crystal; symmetry; method; atomic volume [A^3/atom]
Sr2Ca2Ru4SiGe3; I4mm; PET-OMAD-S (machine-learned potential); 21.1